DFT results

compound  symmetry  case  method  remark  result
Al$_{6}$Te$_{3}$SeS$_{2}$  -  2D sheet  HSE06@PBE  -  calculated min. direct gap 2.440 eV
Hf$_{4}$NbN$_{5}$  R$\bar{3}$m  -  DFT (PBEsol)  -  ρ 13.05 g/cc; mean NN distance 2.225 angstrom; lattice constant a 3.163 angstrom; unit-cell parameter c 38.62 angstrom; average nearest-neighbor distance at the 6-coordinate Hf site 2.235 angstrom
ordered Mg$_{0.75}$Zn$_{0.25}$Se  P$\bar{4}$3m  -  r2SCAN meta-GGA  -  average electron effective mass 0.20 m₀
VSnO4  Pnc2  -  r2SCAN meta-GGA  doubtful: the gap is so narrow that the bands may be inverted  hole effective mass m$_{h}$* harmonically averaged over directions 1.697 m₀
delta′-NbN  P63/mmc  -3% biaxial strain in the (10-10) plane  PET-OMAD-S (machine-learned potential)  -  E$_{strain}$ 33.62 meV per atom; average in-plane stress (tensile positive) -17.62 GPa
PbGe$_{7}$  Pmm2  -  DFT (PBEsol)  without LO-TO splitting  top zone-centre optical mode 274 cm^-1
CrAl$_{3}$O$_{6}$  R3  at 1.5 GPa  PBE+U  -  largest atomic spin magnetic moment 2.833 μB
O3-type NaRuO$_{2}$  -  -4.5% uniaxial strain along [0001]  r2SCAN meta-GGA  -  net magnetization 0.2 μB/atom